First-principles data

| formula | symmetry | case | method | remark | result |
|---|---|---|---|---|---|
| ordered Ge$_{0.5}$Si$_{0.5}$O$_2$ | Cmmm | neutral $\mathrm{O_{i}}$, biaxial ε$_∥$ = +2% on (001) ≡ {001}_tet, 24 atoms/cell, μ$_i$ from the pure elements | PBEsol+D3 | doubtful: it includes the strain energy of another functional's geometry | defect formation energy 3.27 eV |
| HfZrCN | Pmn2$_1$ | - | r2SCAN+D3(BJ) | - | density of states within about 0.2 eV of the Fermi level 0.298 states/eV per atom |